At the r²SCAN+U level, Sr2HfVO6 (C2/m) shows an E_form of -3.32 eV/atom.